gaseous TiCl(OH) (name: chloro(hydroxo)titanium) was studied in binary-encounter-Bethe (BEB) theory on Hartree-Fock orbitals with an ωB97M-V threshold (remark: not checked against measurements; Hartree-Fock's electronic state may differ from DFT's), where its rate coefficient for ionization by electron impact (Maxwell–Boltzmann distribution, k_BT_e = 2 eV) equals 3.1e-16 m³/s, its rate coefficient for ionization by electron impact (Maxwell–Boltzmann distribution, k_BT_e = 3 eV) equals 2.1e-15 m³/s, its rate coefficient for ionization by electron impact (Maxwell–Boltzmann distribution, k_BT_e = 5 eV) equals 1.3e-14 m³/s and its rate coefficient for ionization by electron impact (Maxwell–Boltzmann distribution, k_BT_e = 10 eV) equals 6.3e-14 m³/s.

The reaction OH(surface) + 1/2 Cl2(g) → Cl(surface) + 1/2 O2(g) + 1/2 H2(g) on rearranged form of amorphous Al2O3 with OH, after replacing 5.4 OH per nm² by Cl (1.11 nm² cell) was studied in RPBE//r2SCAN+rVV10 (remark: not checked against measurements; a rebuilt layer, which a real surface needn't reach; one patch of a glass that a learned potential made), where its ΔEr averaged over coverage from 0 to this value equals 1.41 eV.

gaseous AlH2(NMe2) (name: (dimethylamido)dihydridoaluminium) was studied in ωB97X-D3(BJ), where its ZPE equals 2.630 eV.

Within r2SCAN meta-GGA, an In atom (bonded to 5 O; 3.96 Å from the defect) at an O vacancy holding one H (charge +1; as H on metal; the missing O was bonded to 3 In and 1 Zn; nearest metals In at 1.9 Å, In at 2.5 Å, Zn at 2.6 Å, In at 2.7 Å and In at 3.3 Å) in amorphous phase of In-Ga-Zn-O with 2:1:1 cation stoichiometry (remark: not checked against measurements; a learned potential made the glass; includes a lasting rearrangement of the glass; without the cell's charged background, about 0.2 eV higher per unit of positive charge; with the core hole its sign may differ) is found to have an In 1s XPS binding energy shift (initial-state approximation) referenced to the mean of all In sites in the defect-free film of 0.27 eV and an In 1s binding energy shift in the initial-state approximation, relative to the same atom without the defect of -0.07 eV.

Within PBEsol on HSE06 geometries, interstitial Al in diamond cubic Si (Fd-3m) (charge +2, spin 1/2, about Td symmetry, nucleus: Si with 4 Si at 2.35 to 2.36 Å, 4.54 Å from the atom with the most spin, mean of 12 alike) (remark: another electronic state than HSE06's; not a gapped ground state in this method) is found to have a ∫(ρ↑ − ρ↓) dV over the atom's Voronoi cell of 0.004 electrons.

CH3C(CH3)CH3(a) → CH3C(CH2)CH3(a) + H(a) on the Ru(0001) facet was studied in RPBE//rev-vdW-DF2 (remark: not checked against measurements), where its ΔrE for separately adsorbed species equals -0.71 eV.

Within transition-state theory on RPBE//r2SCAN+rVV10, the etch step (*O)3SiF + H2O(g) → (*O)2SiF(OH) + *OH (H2O breaking the Si-O back bond) on amorphous SiO2 with 4.1 OH per nm² (at a site where one Si atom starts bonded to F at 1.59, O at 1.60, O at 1.63, O at 1.63 Å, 1.45 nm² cell) (remark: r2SCAN+rVV10 missed its lab check on barriers; one patch of a glass that a learned potential made; one site of one small amorphous model; the reference surface relaxed to a lower form; the surface is metastable, as it has a lower form) is found to have a log10 of the reaction rate per free site (s⁻¹) from the gas at 1 Torr and 250 °C of -9.5, a log10 of the reaction rate per free site (s⁻¹) from the gas at 1 Torr and 600 °C of -5.1, a log10 of the surface reaction rate constant in s⁻¹ at 25 °C, from the adsorbed state of -12.3, a log10 of the surface reaction rate constant in s⁻¹ at 250 °C, from the adsorbed state of -2.0 and a log10 of the surface reaction rate constant in s⁻¹ at 600 °C, from the adsorbed state of 3.4.

S in an interstitial position in ruthenium silicide RuSi (Pm-3m) (at 1 bar S2, assuming no compound formation) was studied in PBEsol on rescaled r2SCAN geometries (remark: not checked against measurements; the small cell strains the interstitial, raising its energy), where its base-10 logarithm of the solid solubility of sulfur at 100 °C in atoms per matrix atom equals -79.5, its base-10 logarithm of the solid solubility of sulfur at 400 °C in atoms per matrix atom equals -46.1 and its base-10 logarithm of the solid solubility of sulfur at 800 °C in atoms per matrix atom equals -30.5.

The N vacancy in h-BN (at the measured lattice, charge 0, spin 1/2, about Cs symmetry, nucleus: N with 3 B at 1.44 to 1.45 Å, 3.12 Å from the atom with the most spin) was studied in HSE06 hybrid DFT, where its ¹⁴N isotropic hyperfine coupling constant equals 3.26 MHz, its dipolar hyperfine coupling T of ¹⁴N (A∥ = A_iso + 2T) equals 0.77 MHz, its e²Qq/h (¹⁴N) equals -0.10 MHz, its ∫(ρ↑ − ρ↓) dV over the atom's Voronoi cell equals 0.017 electrons, its PAW-sphere s spin population of the atom equals 0.001 electrons and its p-orbital spin population in the atom's PAW sphere equals 0.008 electrons.

Within harmonic transition-state theory on RPBE//rev-vdW-DF2, dissociation of adsorbed SiH3OC(CH3)(CHC(CH3)(O)) into acac* and SiH3* on Rh(211) (acac: acetylacetonate) (remark: a lower, chelated state may have been missed; the path may rise further; it probably has a faster way to split; only an estimate, as no saddle converged; further bonds break past the saddle) is found to have a log10 of the forward rate constant in s⁻¹ at 200 °C of 11.0, a log10 of the forward rate constant in s⁻¹ at 300 °C of 11.4 and a log10 of the forward rate constant in s⁻¹ at 400 °C of 11.6.

the transition state of the gas-phase protolysis SiH2Cl2 + CH3CH(CH3)OH → SiHCl2OCH(CH3)2 + H2 (singlet path) was studied in ωB97X-D3(BJ), where its bond-breaking Si···H distance equals 1.72 angstrom, its MBO(Si–H) for the breaking bond equals 0.57, its bond-breaking H···O distance equals 1.13 angstrom, its MBO(H–O) for the breaking bond equals 0.49, its distance between the Si and O atoms of the bond being made equals 1.77 angstrom and its Mayer bond order (MBO) of the Si–O bond being formed equals 0.79.

the gas-phase reaction SnMe(OH)3 → Sn(OH)3 + Me was studied in a collision-limit estimate on r2SCAN-D4//PBE0-D3(BJ) (remark: not checked against measurements), where its log10 of the upper-bound first-order rate constant (s⁻¹) in the high-pressure limit at 200 °C equals -9.8, its log10 of the upper-bound first-order rate constant (s⁻¹) in the high-pressure limit at 300 °C equals -4.9 and its log10 of the upper-bound first-order rate constant (s⁻¹) in the high-pressure limit at 400 °C equals -1.4.

Co(0001) with adsorbed CF2 and no other surface species or termination layer (1.19 intact molecules per nm²) was studied in r2SCAN+rVV10 (remark: at best metastable, as a reacted form is lower in r2SCAN+rVV10), where its minimum C-Co distance between adsorbate C and surface Co equals 1.94 angstrom and its largest change in C-F bond length on adsorption equals 0.066 angstrom.

the isolated neutral K–W diatomic system (lowest-lying state found, classical elastic scattering, repulsive part of the interaction, vs. relative kinetic energy) was studied in scalar-relativistic CCSD(T) (remark: not checked against measurements; less sure, as one determinant describes the pair poorly), where its MTCS at 100 eV equals 4.32 Å², its MTCS at 300 eV equals 2.65 Å² and its MTCS at 1000 eV equals 1.43 Å².

Within r2SCAN + Landauer transport, Cu_Ni substitution at the Σ3 (112)[1-10] STGB in CsCl-type NiAl (number of solute atoms per unit GB area = 2.49 nm⁻²) (remark: this method missed its lab check on pure metals' clean boundaries; may not be converged) is found to have a solute contribution to the specific grain boundary resistance of 0.011 fΩ m², a specific resistance (resistance × area) of 0.302 fΩ m², a mean electron reflection probability of 24.0 % and a specific Landauer conductance (per unit area) of 0.7958 ×10¹⁵ S/m².

an Rh atom dissolved interstitially in amorphous TaN (geometry-optimized from the largest cavities, site average) was studied in PBEsol on r2SCAN geometries (remark: the same calculation in r2SCAN missed its lab check; a learned potential made the glass; single hops understate the barrier to diffusion), where its single-hop diffusion barrier, easiest hop equals 1.96 eV and its saddle-point solution energy of the lowest-barrier hop vs. bulk Rh equals 2.14 eV.

e + MoBr2(CO)2 → CO + MoBr2(CO)+ + 2e (dissociative ionization, gas phase) was studied in CCSD(T)//ωB97X-D3(BJ) (remark: not checked against measurements), where its thermochemical threshold at 0 K equals 9.79 eV.

the gas-phase reaction Hf(iPr)(NMe2)3 → HfH(NMe2)3 + propene was studied in PBE0-D3(BJ) (remark: not checked against measurements), where its HTS − H_reactants at 298 K, single step equals 136.2 kJ mol⁻¹ and its single-step entropy of activation, ΔS‡, at 298 K and 1 bar equals -15 J/(mol K).

the gas-phase dissociative ionization e⁻ + Ir(allyl)(CO)3 → Ir(CO)3 + allyl⁺ + 2 e⁻ was studied in ωB97M-V//ωB97X-D3(BJ) (remark: not checked against measurements), where its thermochemical threshold at 0 K equals 10.92 eV.

An O atom (bonded to 1 In, 1 Ga and 1 Zn at 1.81 to 2.08 Å) in low-density amorphous structure of InGaZnO4 at 5.24 grams per cubic centimetre (pristine, quenched model 1) was studied in HSE06 on r2SCAN geometries (remark: such values missed their lab check; a learned potential made the glass), where its ¹⁷O C_Q equals -4.92 MHz.

Ge (Fd-3m) (in shear on (111) along [-1-12], other stresses relaxed) was studied in RPBE (remark: not checked against measurements; in r2SCAN an instability sets in before the peak), where its engineering shear strain at peak shear stress equals 24.5 %.

Within DFT (PBEsol), wurtzite AlN doped with 33.3% Lu on the cation sites ((0001)-oriented film at -2% biaxial strain, single Al32Lu16N48 special quasirandom structure, monodomain) (remark: not checked against measurements) is found to have an e33 of 1.64 C m⁻², an e31 of -0.74 C m⁻², an e15 of -0.47 C m⁻² and a piezoelectric stress constant e31,f of a clamped thin film of -1.59 C m⁻².

interstitial B at the Σ5 (310)[001] symmetric tilt grain boundary in bcc Mo (0.31 nm² of GB area per B atom, stretched perpendicular to the GB plane at 0 K, in-plane lattice parameters fixed, bicrystal of 52 sites, 5.2 Å minimum width, GBs 13 Å apart, strain measured from the undoped bicrystal length, tension taken as positive) was studied in r2SCAN meta-GGA (remark: not fully relaxed), where its axial stress at an applied strain of 15.75% equals 21.7 GPa, its axial stress at an applied strain of 16.5% equals 22.0 GPa and its axial stress at an applied strain of 18% equals 21.6 GPa.

monolayer MoS2 with 0.7 S per nm² replaced by O (1.40 nm² slab cell) was studied in r2SCAN+rVV10 (remark: from a provisional projection), where its average O–Mo ICOHP of added O bonded to 3 Mo equals -3.74 eV and its average O–Mo ICOBI of added O atoms coordinated to 3 Mo equals 0.56.

Substitutional Be on the Si site in 4H-SiC (Si_h site, net magnetic moment 2 μB when the charge is 0 and 1 μB when it is -1) was studied in HISS (remark: the spin is unsure), where its offset ΔQ of the potential energy curve minima for charge states 0 and -1 equals 1.17 amu^½ Å and its largest atomic displacement between the 0 and -1 charge states equals 0.26 angstrom.

the gas-phase dissociation CF2CFCF2⁺ → CF2CFCF⁺ + F (parent molecule: pentafluoroallyl radical) was studied in ωB97M-V//ωB97X-D3(BJ) (remark: not checked against measurements), where its ΔE of dissociation at 0 K equals 5.66 eV.

the gas-phase dissociative electron attachment e⁻ + SnEt3Cl → SnEt2Cl⁻ + C2H5 was studied in ωB97M-V//ωB97X-D3(BJ) (remark: not checked against measurements), where its thermochemical threshold at 0 K equals 0.44 eV.

Within r2SCAN meta-GGA, interstitial O in bixbyite In2O3 (Ia-3) (in its lowest form at each charge) (remark: not checked against measurements) is found to have a (+/0) CTL above the VBM of 0.33 eV, a pressure coefficient of the (+1/0) charge transition level with respect to the valence band edge of -9 meV/GPa and a pressure coefficient of the depth of the (+1/0) charge transition level below the conduction band edge of 42 meV/GPa.

Within transition-state theory on PBE0-D3(BJ), the gas-phase reaction La(OiPr)3 → La(OH)(OiPr)2 + propene (remark: not checked against measurements) is found to have a log10 of the high-pressure-limit rate constant in s⁻¹ at 200 °C of -16.8, a log10 of the high-pressure-limit rate constant in s⁻¹ at 300 °C of -11.5 and a log10 of the high-pressure-limit rate constant in s⁻¹ at 400 °C of -7.8.

Within PBEsol + non-self-consistent spin-orbit coupling on rescaled r2SCAN geometries, an unsupported nanowire of diameter 1.23 nm with its axis along [100], made of Ir (Fm-3m) (32-atom repeat unit, axial transport at 300 K) (remark: not checked against measurements) is found to have a ballistic conductance at E − EF = -0.2 eV of 11.9 G₀, a ballistic conductance at E − EF = -0.1 eV of 13.0 G₀, a ballistic conductance at E − EF = +0.1 eV of 11.7 G₀ and a ballistic conductance at E − EF = +0.2 eV of 12.5 G₀.

the reaction CH3OH* → CH3O* + H* on N/Ti-terminated TiN(100) was studied in rev-vdW-DF2 (remark: this method missed its lab check), where its activation barrier relative to the adsorbed reactant equals 0.39 eV and its transition-state level on the energy profile, with the gas-phase reactant as zero equals -0.34 eV.

Within RPBE//r2SCAN+rVV10, the reaction Sc(acac)* + F* + Hacac(g) → Sc(acac)2* + HF(g) at a top Sc atom (originally bonded to 6 F) on ScF3(100) at its sixfold site (1.62 nm² cell) (remark: not checked against measurements; a state may be metastable; crowded by its periodic images) is found to have a reaction energy of ligand uptake of 1.27 eV.